Simulation summary

Q: What does DFT-PBE give for CrB-type NdGa (+1% (010) biaxial strain)?
A: The average DOS within approximately ±0.2 eV of the Fermi level is 2.488 states/eV per atom, the mean Fermi velocity ⟨v_F⟩ is 1.145 10⁵ m/s, the spin polarisation near the Fermi level is 52.84 %, the highest spin magnetic moment among all atomic sites is 3.149 μB, the strain energy is 0.960 meV per atom and the average in-plane stress (tensile positive) is 0.641 GPa.

Task: estimate the DFT-PBE result for RhIrO4 (Cmmm) (+1.12% shear strain between [100] and [001]).
Answer: average DOS within approximately ±0.2 eV of the Fermi level 0.544 states/eV per atom, strain energy 0.501 meV per atom and tangential stress 1.322 GPa

Q: What does vdW-DF-C09 give for orthorhombic Ti2Mo2CN (Imm2)?
A: The average DOS within approximately ±0.2 eV of the Fermi level is 0.734 states/eV per atom.

Q: What does LDA (VWN) give for Ta (Im-3m)?
A: The average DOS within approximately ±0.2 eV of the Fermi level is 1.296 states/eV per atom and the mean Fermi velocity ⟨v_F⟩ is 6.253 10⁵ m/s.